Computed values

[r2SCAN on HSE06 geometries] ZB gallium(III) arsenide, arsenic on the gallium site adjacent to gallium on the arsenic site (As(Ga)–Ga(As)), charge +1, spin 1/2, about Cs symmetry, nucleus: As with 3 As at 2.47 Å and 1 Ga at 2.52 Å, part of the defect, 2.52 Å from the atom with the most spin (remark: probably depends on the cell's size; sensitive to the k-mesh): quadrupole coupling eQVzz/h of ⁷⁵As = -116 MHz, net spin on the atom (in its Voronoi cell) = 0.003 electrons